DFT results

r2SCAN gives NaCu2VS4 (P-42m) a volume of 24.6 Å³ per atom. rVV10 gives CSe2 (carbon diselenide) (P4_2/mnm) a volume of 29.4 Å³ per atom. rVV10 predicts that CAl4Cl6O (R3m) has a volume of 26.0 Å³ per atom. MACE-MPA-0 (machine-learned potential) gives RuVHf2 (P4/mmm) (remark: not the ground state) a volume of 17.6 Å³ per atom. LAK predicts that SrKSb (P4/nmm) has a volume of 44.7 Å³ per atom. r2SCAN predicts that Ir5CrSc6 (Immm) has a volume of 17.0 Å³ per atom. SevenNet-0 (machine-learned potential) gives Hg2Cd2STe3 (P3m1) ((0001) biaxial strain, ε = -0.5%) a volume of 34.0 Å³ per atom. GFN1-xTB (tight binding) gives In3BP4 (Imm2) a volume of 23.8 Å³ per atom.